First-principles data

tetragonal NbRu3 (I4/mmm, #139)
functional: HSE06
remark: doubtful: it includes the strain energy of another functional's geometry
relative total energy (P63/mmc phase taken as zero): 73.30 meV atom⁻¹